Calculated properties

(2×1) Si(001) with H termination everywhere else, band of the rock of CH3 bonded to Ge (2 modes per cell) at the reacting site after the step SiH3CH3(g) → SiH3* + CH3* (at the two atoms of one dimer (bare Ge and bare Ge)), computational cell 2.4 nm² in area by rev-vdW-DF2 (remark: the product may have lower forms) → intensity-weighted harmonic frequency ΣI_iω_i/ΣI_i 769 cm⁻¹
a-SiO2 surface at a coverage of 4.1 OH/nm², band of the symmetric C-H stretch of CH3 bonded to C (one mode per cell) at the reacting site after the step O-H* + Si(nPr)(OMe)3 → O-Si(nPr)(OMe)2* + MeOH, computational cell 1.5 nm² in area by r²SCAN+rVV10 (remark: such values missed their lab check in r2SCAN+rVV10; one small patch, and a learned potential made the glass; the product may have lower forms) → harmonic wavenumber 3017 cm⁻¹, fundamental frequency in the Morse oscillator model 2888 cm⁻¹, harmonic band position after H → D exchange 2167 cm⁻¹